r2SCAN+rVV10 run on (O2)PtF6 (No. 148) finished: mean Bader atomic volume of platinum = 10.8 Å³, mean Bader atomic volume of oxygen = 11.9 Å³, mean Bader atomic volume of fluorine = 14.2 Å³
r2SCAN+rVV10 run on GdYBr6 (No. 5) finished: magnetic moment per atom = 0.9 μB per atom
r2SCAN run on PrNiSb2 (No. 129) finished: width of the photon-energy range with hyperbolic dispersion = 0.00 eV, mean interband ε″ (800–2500 nm) = 37
r2SCAN+rVV10 shifted to the HSE06 gap run on C14H28Co3N6O20P4 (No. 2) finished: refractive index n (λ → ∞) = 1.60, optical permittivity ε_opt = 2.57, refractive index at a wavelength of 589 nm = 1.62, long-wavelength Δn = 0.065, birefringence (λ = 589 nm) = 0.067, V-number = 69